When the reaction SiH2Cl* → SiH2* + Cl* (decomposition of an adsorbed fragment; the group's Cl moves to a surface Si atom that is three or more bonds from its site, and its Si atom bonds to a surface Ge atom that is two bonds from its site) at the two atoms of one dimer (Si-SiH2Cl and Si-Cl) on otherwise clean Si0.5Ge0.5(001)-(2×1) strained to the Si lattice constant (−2.0%) (cell cross-section 2.36 nm² parallel to the surface) is calculated with r2SCAN+rVV10 (remark: a state with two lone dangling bonds may have a lower, spin-polarized form; one random arrangement of the alloy; the reference surface relaxed to a lower form), the length of the newly formed Cl-Si bond in the product is 2.08 angstrom and the length of the newly formed Si-Ge bond in the product is 2.46 angstrom.

We ran r2SCAN+rVV10 on the reaction BCl* → B* + Cl* (decomposition of an adsorbed fragment; the group's Cl moves to a surface Si atom that is bonded to its site) bridging neighbouring atoms of two dimers in one row (Si and Si) on (001)-(2×1) surface of Si, clean away from the reaction site (cell cross-section 2.36 nm² parallel to the surface) (remark: a state with two lone dangling bonds may have a lower, spin-polarized form; the surface rearranged as it relaxed) and found that its length of the newly formed Cl-Si bond in the product is 2.07 angstrom.

When the ligand transfer F* + SiHCl(CH3)2 → Cl* + SiHF(CH3)2, which hands Cl to a top Si atom (originally bonded to 3 O and 1 F) on amorphous SiO2 with 4.1 F/nm² (simulation cell with a 1.45 nm² cross-section parallel to the surface) is calculated with r2SCAN+rVV10 (remark: one patch of a glass that a learned potential made), the new Cl–Si bond length in the product is 2.01 angstrom.

We ran r2SCAN+rVV10 on the reaction ZrCl4 → ZrCl3* + Cl* on amorphous Si3N4 with 4.3 NH2 and 4.3 NH per nm² (1.16 nm² cell) (remark: its edge-sharing tetrahedra may be unusually reactive; one patch of a glass that a learned potential made; other bonds change too; the slab has a lower form) and found that its Cl–Si bond length of the newly formed bond in the product is 2.07 angstrom.